DFT results

PET-OMAD-S (machine-learned potential) run on zirconium sulfide (Zr2S) in P6_3/mmc, no. 194 finished: shear modulus (VRH average) = 48.04 GPa, VRH Young's modulus = 126.0 GPa, elastic constant C11 = 152.7 GPa, elastic constant C12 = 73.74 GPa, elastic constant C13 = 86.66 GPa, elastic constant C33 = 219.9 GPa
DFT (PBEsol) run on InGaAlN3 in P3m1 finished: shear modulus (VRH average) = 82.35 GPa, VRH Young's modulus = 212.4 GPa, elastic constant C11 = 297.9 GPa, elastic constant C12 = 105.7 GPa, elastic constant C13 = 87.09 GPa
MACE-MPA-0 (machine-learned potential) run on WPtNi in I4mm finished: shear modulus (VRH average) = 91.23 GPa, VRH Young's modulus = 243.2 GPa, elastic constant C11 = 408.5 GPa, elastic constant C12 = 173.8 GPa, elastic constant C13 = 192.9 GPa, elastic constant C33 = 281.9 GPa
DFT (PBEsol) run on calcium palladium bismuth oxide (CaPdBi2O6) in R3, no. 146 finished: shear modulus (VRH average) = 36.55 GPa, VRH Young's modulus = 98.10 GPa, elastic constant C11 = 175.2 GPa, elastic constant C12 = 118.0 GPa, elastic constant C13 = 70.24 GPa